First-principles data

all-amorphous HfO2-on-In2O3 stack, In atom (bonded to 4 O at 2.06 to 2.17 Å; 2.6 Å from the defect's centre; 3.0 Å into the amorphous In2O3 from the interface) at an O vacancy with 2 N in place of 2 O beside it (charge +2; 0.6 Å into the amorphous In2O3 from the interface) in a stack by PBEsol ΔSCF on HSE06 geometries (remark: atoms' shifts narrowly missed their lab check; one small model of the interface; includes a wider rearrangement of the stack) → E_B(In 3d, with defect) − E_B(In 3d, same atom without defect) 0.70 eV, contribution of initial-state effects to the indium 3d XPS shift compared with the same atom without the defect 0.75 eV, In 3d chemical shift due to final-state effects, relative to the same atom in the defect-free system -0.05 eV
non-crystalline In-Ga oxide of metal composition In:Ga = 3:1, In atom (with a share of the trapped electrons; neighbours O at 2.09, 2.15 and 2.32 Å; nearest metal In at 2.85 Å; 3.81 Å from the defect) at interstitial H (charge -1; as a hydroxyl; nearest metals In at 2.5 Å, In at 2.5 Å, In at 2.6 Å, In at 2.8 Å and In at 3.2 Å) by r²SCAN ΔSCF (remark: not checked against measurements; a learned potential made the glass; metals trap two of the electrons, and in HSE06 such forms are almost never as stable as charge +1; includes a lasting rearrangement of the glass; without the cell's charged background, about 0.2 eV higher per unit of positive charge) → In 3d core-level shift (CLS) from the mean In binding energy in the pristine film -0.13 eV
amorphous In-Ga-Zn oxide (In:Ga:Zn = 2:1:1), In atom (with a share of the trapped electrons; neighbours O at 2.18, 2.22, 2.24 and 2.34 Å; nearest metal In at 2.88 Å; 2.0 Å from the defect) at an O vacancy holding one H (charge -1; as H on metal; the missing O was bonded to 3 In and 1 Zn; nearest metals Zn at 1.7 Å, In at 1.9 Å, In at 2.0 Å, In at 2.4 Å and Ga at 3.7 Å) by r²SCAN ΔSCF (remark: not checked against measurements; a learned potential made the glass; it may ionize in a larger cell; metals trap two of the electrons, and in HSE06 such forms are almost never as stable as charge +1; without the cell's charged background, about 0.2 eV higher per unit of positive charge) → In 3d core-level shift (CLS) from the mean In binding energy in the pristine film -0.74 eV
non-crystalline In-Ga oxide of metal composition In:Ga = 1:2, In atom (with a share of the trapped electrons; neighbours O at 2.13, 2.24, 2.25 and 2.31 Å; nearest metal Ga at 2.78 Å; 2.2 Å from the defect) at an O vacancy (charge 0; the missing O was bonded to 3 Ga; nearest metals Ga at 1.5 Å, In at 2.2 Å, Ga at 2.8 Å, Ga at 2.9 Å and Ga at 3.4 Å) by LAK ΔSCF on r²SCAN geometries (remark: not checked against measurements; a learned potential made the glass) → In 3d core-level shift (CLS) from the mean In binding energy in the pristine film -0.54 eV
all-amorphous Al2O3-on-In3GaZn2O8 stack, In atom (bonded to 4 O at 2.08 to 2.16 Å and 1 N at 2.19 Å; bonded to the added N; 6.4 Å into the amorphous In3GaZn2O8 from the interface) at an O vacancy with added N (charge +1; 7.0 Å into the amorphous In3GaZn2O8 from the interface) in a stack by r²SCAN ΔSCF on HSE06 geometries (remark: atoms' shifts narrowly missed their lab check; one small model of the interface; includes a wider rearrangement of the stack) → In 3d chemical shift from the average binding energy in the bulk-like region of the amorphous In3GaZn2O8 in the absence of the defect 0.06 eV
amorphous-phase In2O3, In atom (neighbours O at 2.10, 2.10, 2.31, 2.32 and 2.48 Å; H at 1.85 Å; nearest metal In at 3.25 Å; 1.85 Å from the defect) at an O vacancy holding one H (charge +1; as H on metal; the missing O was bonded to 4 In; nearest metals In at 2.3 Å, In at 2.4 Å, In at 2.5 Å, In at 2.5 Å and In at 3.0 Å) by HSE06 ΔSCF on r²SCAN geometries (remark: not checked against measurements; a learned potential made the glass; without the cell's charged background, about 0.2 eV higher per unit of positive charge) → In 3d core-level shift (CLS) from the mean In binding energy in the pristine film 0.09 eV
non-crystalline In-Ga oxide of metal composition In:Ga = 1:1, In atom (neighbours O at 2.07, 2.12, 2.16, 2.33 and 2.40 Å; H at 1.81 Å; nearest metal Ga at 3.01 Å; 1.81 Å from the defect) at an O vacancy holding one H (charge -1; as H on metal; the missing O was bonded to 2 In and 1 Ga; nearest metals Ga at 1.5 Å, In at 1.8 Å, In at 2.3 Å, Ga at 3.0 Å and Ga at 3.3 Å) by r²SCAN ΔSCF (remark: not checked against measurements; a learned potential made the glass; it may ionize in a larger cell; metals trap two of the electrons, and in HSE06 such forms are almost never as stable as charge +1; without the cell's charged background, about 0.2 eV higher per unit of positive charge) → In 3d core-level shift (CLS) from the mean In binding energy in the pristine film -0.62 eV
amorphous indium gallium zinc oxide with an atomic ratio of In:Ga:Zn = 1:1:2, In atom (with a share of the trapped electrons; neighbours O at 2.22, 2.26 and 2.29 Å; H at 2.09 Å; nearest metal Zn at 2.74 Å; 2.09 Å from the defect) at an O vacancy holding one H (charge -1; as H on metal; the missing O was bonded to 1 In, 1 Ga and 1 Zn; nearest metals Ga at 1.7 Å, In at 2.2 Å, Zn at 2.4 Å, Zn at 3.1 Å and Zn at 3.2 Å) by HSE06 ΔSCF on r²SCAN geometries (remark: not checked against measurements; a learned potential made the glass; it may ionize in a larger cell; metals trap two of the electrons, and in HSE06 such forms are almost never as stable as charge +1; without the cell's charged background, about 0.2 eV higher per unit of positive charge) → In 3d core-level shift (CLS) from the mean In binding energy in the pristine film -0.59 eV